Calculated properties

La2CoAg (R3m)
functional: r2SCAN
enthalpy of formation: -0.03 eV per atom

MgCoPt₂B (P4/mmm)
functional: HSE06
enthalpy of formation: -0.36 eV per atom

PbSe₂ (Fm3̄m)
functional: TM
enthalpy of formation: 0.13 eV per atom

CrCu₂ZnN (P4/mmm)
functional: LDA
remark: doubtful: it includes the strain energy of another functional's geometry
enthalpy of formation: -0.04 eV per atom